At the PBEsol level, a vanadium atom occupying a zinc lattice site in ilmenite-type ZnTiO3 (7.14% V) shows a M_tot per cell of 3 μ_B and a maximum atom-resolved spin moment of 1.822 μ_B.
At the PBEsol level, the (100) surface plane of CaRuAsF (space group P4/nmm, tetragonal) (12.1 Å film) shows an E_vac − EF of 3.85 eV.
According to LAK, Cd4SiGe3P4As4 (space group P1, triclinic) (remark: doubtful: it includes the strain energy of another functional's geometry) has a mixing enthalpy with respect to Cc CdSiPAs and Cc CdGePAs of 0.937 meV atom⁻¹.
At the PBEsol level, Cd4Hg6Se4Te5S (space group Pm, monoclinic) shows a ρ of 7.045 g/cm³, a mean NN distance of 2.672 angstrom, an a-axis lattice constant of 7.700 angstrom, a b-axis lattice constant of 4.455 angstrom, a unit cell dimension c of 18.31 angstrom and a β (conventional cell) of 97.93 deg.
At the TM level, the (100) surface plane of HfRuNiSi2 (space group I-4m2, tetragonal) (3.8 Å film) (remark: doubtful: it includes the strain energy of another functional's geometry) shows a specific surface energy of 2.48 J/m².
At the r2SCAN+rVV10 level, Na3MoCl6 (space group P-31c, trigonal) shows a maximum atom-resolved spin moment of 2.282 μ_B.
At the HSE06 level, Sr2La2O5 (space group Cmce, orthorhombic) shows a computed direct gap Eg,dir of 4.949 eV.
According to LDA, the (110) surface plane of half-Heusler MnRhSb (10.6 Å film) (remark: doubtful: it includes the strain energy of another functional's geometry) has a specific surface energy of 1.56 J/m².
At the r2SCAN level, a neutral Nb-on-Mo antisite in Nb2MoSi2 (space group P4/mbm) (30-atom cell) shows a near-Fermi-level density of states (DOS, window half-width ≈ 0.4 eV) of 0.570 states/eV per atom.
According to PET-OMat-S (machine-learned potential), a neutral vacancy on the zinc sublattice in YPd2Zn4 (space group P42/mnm, tetragonal) (28-atom cell, from the pure elements) has a formation energy E_f of 1.06 eV.
According to LDA, the (110) surface plane of AlNbO4 (space group C2/c, monoclinic) (8.6 Å film) (remark: doubtful: it includes the strain energy of another functional's geometry) has a specific surface energy of 1.76 J/m².
According to HISS, Ti4Cu3Ag3 (space group Amm2) (remark: not the ground state) has a near-Fermi-level density of states (DOS, window half-width ≈ 0.4 eV) of 0.373 states/eV per atom, a spin polarization ratio near the Fermi energy of -3.19 % and a maximum atom-resolved spin moment of 1.263 μ_B.
According to r2SCAN, a (11-20) thin film of MgYPt4Al2 (about 9 Å thick (on the ordered crystal's own axes)) has an E_vac − EF of 4.40 eV.
At the r2SCAN level, an iridium atom occupying a tin lattice site in cubic SnTe (1 in 16) shows an a-axis lattice constant of 6.306 angstrom, a mean distance between the dopant and its 6 nearest neighbours of 2.778 angstrom and a change in average atomic volume of -3.010 %.
At the r2SCAN level, the (100) surface plane of Zr3InC (space group C2/m, monoclinic) (9.7 Å film) shows a near-Fermi-level density of states (DOS, window half-width ≈ 0.2 eV) of 0.715 states/eV per atom.
According to PBEsol, a germanium atom occupying an iridium lattice site in B2 IrAl (space group Pm-3m, cubic) (1 in 16) has a near-Fermi-level density of states (DOS, window half-width ≈ 0.4 eV) of 0.264 states/eV per atom.
According to HSE06, a platinum atom occupying a cadmium lattice site in stannite Cu2CdSiTe4 (space group I-42m, tetragonal) (1 in 4) (remark: doubtful: it includes the strain energy of another functional's geometry) has a substitution energy E_sub of 1.63 eV.
At the r2SCAN+rVV10 level, a neutral vacancy on the titanium sublattice in Sr4TaTi3O12 (space group Im-3m, cubic) (40-atom cell) shows a near-Fermi-level density of states (DOS, window half-width ≈ 0.4 eV) of 0.403 states/eV per atom.
At the LDA level, a two-dimensional (2D) nanosheet of MnS2 (space group P-3m1, trigonal) (2 layers) shows a near-Fermi-level density of states (DOS, window half-width ≈ 0.2 eV) of 0.585 states/eV per atom, a spin polarization ratio near the Fermi energy of -24.05 %, a maximum atom-resolved spin moment of 2.284 μ_B, a magnetocrystalline anisotropy energy (MAE, easy axis positive) of -0.077 meV atom⁻¹, a magnetocrystalline anisotropy energy per unit film area (positive for an easy axis) of -0.859 mJ/m² and an orbital magnetic moment μL of the most magnetic species of -0.005 μ_B.
According to r2SCAN, a neutral Ta-on-Si antisite (site 2 of 2) in LaSi2TaO8 (space group I-4) (24-atom cell) has a M_tot per cell of 1 μ_B and a maximum atom-resolved spin moment of 0.233 μ_B.
According to rVV10, a two-dimensional (2D) nanosheet of ordered In0.75Ga0.25Se (space group Cm, monoclinic) (2 layers) (remark: doubtful) has a CBM depth below vacuum of 4.91 eV.
At the LDA level, MoWSe6 (space group Amm2) (remark: doubtful: it includes the strain energy of another functional's geometry) shows a formation enthalpy of 0.00 eV atom⁻¹.
According to HSE03, ScCu4Al (space group F-43m, cubic) has a near-Fermi-level density of states (DOS, window half-width ≈ 0.4 eV) of 0.232 states/eV per atom.
At the HSE12 level, LaIrRhSnP (space group P4/nmm, tetragonal) shows a computed band gap Eg of 0.00 eV.
According to r2SCAN, the (10-10) surface plane of AuPd2InSn2 (space group P-3m1, trigonal) (7.9 Å film) (remark: doubtful) has a near-Fermi-level density of states (DOS, window half-width ≈ 0.2 eV) of 0.343 states/eV per atom.
According to r2SCAN+D3(BJ), a neutral vacancy on the hafnium sublattice in HfTaS2Te2 (space group P3m1, trigonal) (24-atom cell) has a near-Fermi-level density of states (DOS, window half-width ≈ 0.4 eV) of 0.495 states/eV per atom.
At the HSE06 level, the (10-10) surface plane of ordered Zr0.5Ti0.5N (space group P-3m1, trigonal) (9.0 Å film) shows a computed band gap Eg of 0.00 eV.
At the r2SCAN level, the (100) surface plane of LaCu2GaGe (space group P4/nmm, tetragonal) (4.2 Å film) shows a near-Fermi-level density of states (DOS, window half-width ≈ 0.2 eV) of 0.876 states/eV per atom.
At the LDA level, a (110) film of TiTaMnIr (about 9 Å thick) (remark: doubtful) shows a maximum atom-resolved spin moment of 0.000 μ_B.
According to PET-MAD-S 1.6 (machine-learned potential), a neutral vacancy on the titanium sublattice (site 3 of 3) in TaTi5C4Si2 (space group P-3m1, trigonal) (48-atom cell, from the pure elements) has a formation energy E_f of 7.26 eV.
According to PET-OMAD-S (machine-learned potential), In4Al2P3SbAs2 (space group R3, rhombohedral) has a formation enthalpy of -0.22 eV atom⁻¹.
At the optB86b-vdW level, the (11-20) surface of KCdSbCl6 (space group P312) (13.7 Å film) shows an ionisation energy of 6.81 eV.